CdAg2SiSe2S2 in Pc
functional: HSE
enthalpy of formation: -0.52 eV per atom

Hf5Si3N in P63/mcm, (11-22) surface plane
functional: GGA-PBEsol
E_vac − EF: 3.83 eV